First-principles data

the transition state for diffusion of O into the Rh(111) surface, 1.8 O atoms/nm², between its most stable site up to 2.15 Å deep and that 2.15 to 4.3 Å deep by rev-vdW-DF2 → maximal displacement magnitude among host atoms 1.31 Å, lattice distortion energy of the host 3.34 eV
subsurface interstitial H under the Al-terminated γ-TiAl(110) surface, indices of the four-atom cell, 1.5 H atoms/nm², most stable site 2.15 to 4.3 Å deep by rev-vdW-DF2 → maximal displacement magnitude among host atoms 0.11 Å, lattice distortion energy of the host 0.09 eV